MoO2Br2 [Cc, #9], (100) surface / r2SCAN+rVV10 / semilocal EA: 5.66 eV / semi-local DFT ionization potential (IP): 7.23 eV
ordered SrZr0.2Ti0.8O3 [R-3m, #166], (01-12) surface / r2SCAN+rVV10 / semilocal EA: 3.51 eV / semi-local DFT ionization potential (IP): 5.96 eV